Simulation summary

transition-state theory on optB88-vdW//r2SCAN+rVV10 (no better than guessing on published processes) gives the initial uptake of HfCl4 after the inhibitor pyridine (100 Pa; a full layer wherever it stays) on bare Cu(111) versus amorphous SiO2 with 4.1 OH per nm² (precursor at 10 Pa) (remark: r2SCAN+rVV10 missed its lab check on sticking probabilities; first steps on ideal surfaces, not a film's selectivity; one patch of a glass that a learned potential made; the limits are for a further step that takes 1 s or no time; the slab has a lower form; this approach missed its lab check on selectivity; uptake on Cu(111) is rough) a minimum log10 ratio of the uptake rate on Cu(111) to that on SiO2 at 150 °C of -8.1, a minimum log10 ratio of the uptake rate on Cu(111) to that on SiO2 at 250 °C of -9.6, a minimum log10 ratio of the uptake rate on Cu(111) to that on SiO2 at 350 °C of -10.5, a log10(uptake rate on Cu(111) / uptake rate on SiO2) at 150 °C, upper limit of 0.0, a log10(uptake rate on Cu(111) / uptake rate on SiO2) at 250 °C, upper limit of 0.0 and a log10(uptake rate on Cu(111) / uptake rate on SiO2) at 350 °C, upper limit of 0.0.